Computed values

Q: What does HSE06 give for Ti2IrNi3 (space group R-3m) (remark: doubtful: it includes the strain energy of another functional's geometry)?
A: The ΔEf is -0.38 eV per atom.

Task: estimate the r2SCAN result for BN (space group F-43m) (-1% uniaxial strain along [111]).
Answer: min. optical phonon freq. at Γ (imag. as negative) 1041 cm⁻¹, lattice thermal conductivity (κxx + κyy + κzz)/3 at 300 K 862.9 W/m·K, κL perpendicular to c at 300 K 847.7 W/m·K, κL along the c axis at 300 K 893.2 W/m·K and average κL at 300 K (isotopically pure) 1906 W/m·K
Experimentally, unstrained BN (cubic, F-43m) has a thermal conductivity of 6 W/(cm K) (polycrystal), a thermal conductivity of 760 W/(m K) (300 K) and a thermal conductivity of 6 W/(cm K) (300 K).

Task: estimate the r2SCAN result for tetragonal ScHfTaO6 (space group P42nm, tetragonal).
Answer: orientationally averaged effective hole mass (harmonic average) 2.076 m0

Q: What does HSE06+D3 give for cubic CH4 (space group I-43m, cubic) (remark: doubtful: two programs disagree under rVV10)?
A: The atomic volume is 9.4 Å³ per atom.